Computed values

CdHgMg<sub>2</sub>Se<sub>4</sub> (space group I-42m, no. 121) | r²SCAN with spin–orbit coupling | n<sub>i</sub>(900 K) 4.1e+15 per cm³
Ca<sub>2</sub>SrAs<sub>2</sub> (space group P-3m1, no. 164) | r²SCAN+rVV10 | rms vibrational amplitude of strontium in the c direction at 298 K 0.104 Å | square root of the mean-square displacement (MSD) of Sr along an axis normal to c at 298 K 0.114 Å | rms vibrational amplitude of calcium in the c direction at 298 K 0.115 Å | square root of the mean-square displacement (MSD) of Ca along an axis normal to c at 298 K 0.103 Å | rms vibrational amplitude of arsenic in the c direction at 298 K 0.108 Å | square root of the mean-square displacement (MSD) of As along an axis normal to c at 298 K 0.098 Å
ThFeH6 (space group R-3m) | DFT-r2SCAN (remark: has imaginary modes) | most imaginary phonon frequency -81 cm-1 | upper limit of the phonon spectrum 1961 cm-1
Pb<sub>3</sub>O<sub>2</sub>(SO<sub>4</sub>) (dibasic lead sulfate) (space group Cmcm, no. 63) | DFT-HSE06 | clamped-ion dielectric permittivity ε(∞) 3.76 | refractive index (RI) 1.94 | birefringence δ 0.068 | normal-incidence reflectance below the band gap 0.102 | optical polarizability 20.0 Å³ per formula unit
Ba2LuSbO6 (space group Fm-3m) | DFT-r2SCAN | rms vibrational amplitude of barium along a single axis at T = 0 K 0.036 Å | rms vibrational amplitude of lutetium along a single axis at T = 0 K 0.028 Å | rms vibrational amplitude of antimony along a single axis at T = 0 K 0.027 Å | rms vibrational amplitude of oxygen along a single axis at T = 0 K 0.061 Å
SmSeO<sub>3</sub>Cl (space group Pnma, no. 62) | DFT-r2SCAN | rms vibrational amplitude of samarium along a single axis at T = 0 K 0.035 Å | rms vibrational amplitude of selenium along a single axis at T = 0 K 0.041 Å | rms vibrational amplitude of chlorine along a single axis at T = 0 K 0.069 Å | rms vibrational amplitude of oxygen along a single axis at T = 0 K 0.067 Å
Ba2OI2 (space group Ibam) | r²SCAN+rVV10 | upper limit of the phonon spectrum 399 cm-1 | average phonon frequency ⟨ω⟩ 123 cm-1 | first-moment Debye temperature 236 K | largest gap in the vibrational density of states (VDOS) 85 cm-1 | zero-point vibrational energy (ZPVE) 22.9 meV atom⁻¹ | specific isochoric heat capacity c<sub>v</sub> at T = 298 K 0.219 J g⁻¹ K⁻¹
BaGeN<sub>2</sub> (space group Cmce, no. 64) | DFT-r2SCAN | rms vibrational amplitude of barium along a single axis at T = 298 K 0.094 Å | rms vibrational amplitude of germanium along a single axis at T = 298 K 0.073 Å | rms vibrational amplitude of nitrogen along a single axis at T = 298 K 0.097 Å
Ho2Ge2O7 (space group P41212) | DFT-r2SCAN | C11 277 GPa | C12 96.3 GPa | C13 88.1 GPa | C33 295 GPa | C44 45.8 GPa | C66 57.6 GPa
Ba<sub>3</sub>Te<sub>4</sub>O<sub>11</sub> (space group P-1, no. 2), conduction electrons | r²SCAN with spin–orbit coupling | thermoelectric power (TEP) at 600 K with doping of 1e+18 per cubic centimetre -677 μV/K | thermoelectric power (TEP) at 600 K with doping of 1e+19 per cubic centimetre -478 μV/K | thermoelectric power (TEP) at 600 K with doping of 1e+20 per cubic centimetre -279 μV/K | thermoelectric power (TEP) at 600 K with doping of 1e+21 per cubic centimetre -73 μV/K
stannite-type SnHgCu<sub>2</sub>S<sub>4</sub>, T = 300 K | DFT-r2SCAN | lattice thermal conductivity along the a axis 2.0 W/m-K | κ<sub>lat</sub> (b axis) 2.0 W/m-K | κ<sub>L</sub>,c 1.4 W/m-K
IrGe (space group Pnma, no. 62) | DFT-r2SCAN | direction-averaged coefficient of linear thermal expansion (CLTE) at 300 K 8.5 10⁻⁶/K | mean coefficient of linear thermal expansion from 300 to 1000 K 8.9 10⁻⁶/K | fully quasi-harmonic thermal expansion coefficient at 300 K 9.0 10⁻⁶/K | mean Gruneisen coefficient γ(300 K) 1.76 | thermal pressure coefficient at 300 K 4.5 MPa/K | zero-point lattice expansion ΔV/V 0.32 % of volume
Sn<sub>2</sub>HgMgP<sub>4</sub> (space group I-4, no. 82) | r²SCAN and r²SCAN+rVV10 | highest infrared-active longitudinal optical mode frequency 380 cm-1
Al<sub>4</sub>La<sub>2</sub>O<sub>9</sub> (space group Pbam, no. 55) | DFT-r2SCAN (remark: has imaginary modes; without LO-TO splitting) | top zone-centre optical mode 962 cm-1
Al<sub>2</sub>Bi<sub>2</sub>Ag<sub>2</sub>S<sub>3</sub>Cl<sub>8</sub> (space group P-62c, no. 190) | r²SCAN+rVV10 | rms vibrational amplitude of silver in the c direction at 298 K 0.226 Å | square root of the mean-square displacement (MSD) of Ag along an axis normal to c at 298 K 0.159 Å | rms vibrational amplitude of bismuth in the c direction at 298 K 0.132 Å | square root of the mean-square displacement (MSD) of Bi along an axis normal to c at 298 K 0.151 Å | rms vibrational amplitude of aluminum in the c direction at 298 K 0.130 Å | square root of the mean-square displacement (MSD) of Al along an axis normal to c at 298 K 0.152 Å
Sr<sub>2</sub>SnO<sub>4</sub> (distrontium stannate) (space group P4<sub>2</sub>/ncm, no. 138), Sr 3d, reference: strontium, in space group 225 | DFT-r2SCAN | electron binding energy with the valence band edge E<sub>v</sub> taken as zero 131.24 eV | BE shift -2.96 eV | core-level shift in the initial-state approximation -4.70 eV | screening contribution to ΔE<sub>B</sub> 1.74 eV